- AlB7As8 (Fmm2): MACE-MPA-0+D3(BJ) (machine-learned potential) min. optical phonon freq. at Γ (imag. as negative) -221.8 1/cm